First-principles data

At the r²SCAN level, Ga1 In3 Sn3 (#2) shows a mean Bader basin volume (In) of 25.3 Å³, a mean Bader basin volume (Ga) of 21.4 Å³ and a mean Bader basin volume (Sn) of 28.0 Å³.

At the r2SCAN+rVV10 level, C₁₁H₁₆ClN₅O₂ (#9) shows a mean Bader basin volume (C) of 6.8 Å³, a mean Bader basin volume (H) of 6.2 Å³, a mean Bader basin volume (O) of 13.8 Å³, a mean Bader basin volume (N) of 13.8 Å³ and a mean Bader basin volume (Cl) of 29.2 Å³.

At the r2SCAN+rVV10 level, La4 Se3 Zn1 (#139) shows a mean Bader basin volume (La) of 24.3 Å³, a mean Bader basin volume (Zn) of 33.2 Å³ and a mean Bader basin volume (Se) of 32.8 Å³.

According to r²SCAN, C3 N1 V6 (#146) has a mean Bader basin volume (V) of 9.6 Å³, a mean Bader basin volume (C) of 11.0 Å³ and a mean Bader basin volume (N) of 9.8 Å³.

According to r²SCAN, Cu2 Sn5 Yb4 (#59) has a mean Bader basin volume (Yb) of 18.2 Å³, a mean Bader basin volume (Cu) of 17.0 Å³ and a mean Bader basin volume (Sn) of 32.2 Å³.

According to r²SCAN, Ag1 Ga3 Pt4 Sr2 (#115) has a mean Bader basin volume (Sr) of 17.6 Å³, a mean Bader basin volume (Pt) of 24.9 Å³, a mean Bader basin volume (Ag) of 18.9 Å³ and a mean Bader basin volume (Ga) of 15.0 Å³.

According to r2SCAN+U, Ca3PuO6 (R-3) has a mean Bader basin volume (Ca) of 12.3 Å³, a mean Bader basin volume (Pu) of 14.0 Å³ and a mean Bader basin volume (O) of 16.6 Å³.

At the r²SCAN level, Sc2Co3Zn (P63/mmc) shows a mean Bader basin volume (Sc) of 11.1 Å³, a mean Bader basin volume (Co) of 16.1 Å³ and a mean Bader basin volume (Zn) of 15.9 Å³.

At the r²SCAN level, Sr8CoMn2N8 (C2/m) shows a mean Bader basin volume (Sr) of 18.9 Å³, a mean Bader basin volume (Co) of 27.9 Å³, a mean Bader basin volume (Mn) of 14.8 Å³ and a mean Bader basin volume (N) of 18.4 Å³.

At the r²SCAN level, Ta3GaB2 (P63/mmc) shows a mean Bader basin volume (Ta) of 13.5 Å³, a mean Bader basin volume (Ga) of 19.3 Å³ and a mean Bader basin volume (B) of 12.0 Å³.

At the r²SCAN level, Cu4 La3 Pt2 (#12) shows a mean Bader basin volume (La) of 21.7 Å³, a mean Bader basin volume (Pt) of 27.0 Å³ and a mean Bader basin volume (Cu) of 18.1 Å³.

At the r²SCAN level, Ag1 In1 Mg1 Sc1 (#216) shows a mean Bader basin volume (Sc) of 12.6 Å³, a mean Bader basin volume (Mg) of 6.5 Å³, a mean Bader basin volume (Ag) of 28.9 Å³ and a mean Bader basin volume (In) of 33.3 Å³.

At the r²SCAN level, Ca6 Ga1 Ge2 (#71) shows a mean Bader basin volume (Ca) of 18.2 Å³, a mean Bader basin volume (Ga) of 58.0 Å³ and a mean Bader basin volume (Ge) of 42.8 Å³.

According to r2SCAN+U, BaFeF5 (C2/c) has a mean Bader basin volume (Ba) of 24.6 Å³, a mean Bader basin volume (Fe) of 7.2 Å³ and a mean Bader basin volume (F) of 14.8 Å³.

According to r2SCAN+rVV10, Ni1 Se2 Te1 (#4) has a mean Bader basin volume (Ni) of 13.9 Å³, a mean Bader basin volume (Te) of 26.3 Å³ and a mean Bader basin volume (Se) of 26.4 Å³.

According to r2SCAN+rVV10, I3 N1 Rh2 Sr6 (#12) has a mean Bader basin volume (Sr) of 20.3 Å³, a mean Bader basin volume (Rh) of 39.2 Å³, a mean Bader basin volume (N) of 23.9 Å³ and a mean Bader basin volume (I) of 47.2 Å³.

According to r2SCAN+rVV10, NiNF (P-3m1) has a mean Bader basin volume (Ni) of 8.4 Å³, a mean Bader basin volume (N) of 8.7 Å³ and a mean Bader basin volume (F) of 12.2 Å³.

According to r²SCAN, Al1 Cr2 K1 O8 (#164) has a mean Bader basin volume (K) of 19.0 Å³, a mean Bader basin volume (Al) of 3.1 Å³, a mean Bader basin volume (Cr) of 7.3 Å³ and a mean Bader basin volume (O) of 16.6 Å³.

At the r2SCAN+rVV10 level, Ba2 Bi2 Se1 Sr2 (#139) shows a mean Bader basin volume (Ba) of 35.5 Å³, a mean Bader basin volume (Sr) of 21.0 Å³, a mean Bader basin volume (Bi) of 72.4 Å³ and a mean Bader basin volume (Se) of 34.7 Å³.

According to r2SCAN+rVV10, Rb2PtSe2 (Immm) has a mean Bader basin volume (Rb) of 27.2 Å³, a mean Bader basin volume (Pt) of 25.7 Å³ and a mean Bader basin volume (Se) of 31.8 Å³.

According to r2SCAN+U+rVV10, (NH₄)₂Cu₂P₆O₁₈·8H₂O (#2) has a mean Bader basin volume (N) of 15.6 Å³, a mean Bader basin volume (H) of 1.9 Å³, a mean Bader basin volume (Cu) of 9.0 Å³, a mean Bader basin volume (P) of 2.9 Å³ and a mean Bader basin volume (O) of 16.5 Å³.

According to r2SCAN+rVV10, Br1 F2 Hg2 (#2) has a mean Bader basin volume (Hg) of 22.1 Å³, a mean Bader basin volume (Br) of 31.1 Å³ and a mean Bader basin volume (F) of 13.0 Å³.

According to r²SCAN, BaGa4Sb2O12 (I4/m) has a mean Bader basin volume (Ba) of 25.8 Å³, a mean Bader basin volume (Ga) of 7.0 Å³, a mean Bader basin volume (Sb) of 8.9 Å³ and a mean Bader basin volume (O) of 13.0 Å³.

According to r²SCAN, Ru1 Ta8 W2 (#12) has a mean Bader basin volume (Ta) of 16.2 Å³, a mean Bader basin volume (W) of 19.4 Å³ and a mean Bader basin volume (Ru) of 19.9 Å³.